DFT results

With LDA, we obtain for ordered AlIn0.5Ga0.5O3 (space group R3) an energy of formation of -2.69 eV per atom.